Within GGA-PBEsol, monoclinic MgCu2SiSTe3 in Cm (remark: doubtful) is found to have an average electronic part of the relative permittivity of 10.17 and a long-wavelength index of refraction (isotropic average) of 3.188. Within MACE-MPA-0 (machine-learned potential), a neutral N vacancy (site 1 of 8) in Y4Sc3InN8 in R3m (48-atom cell, from the pure elements) is found to have a ΔEf of 1.7 eV.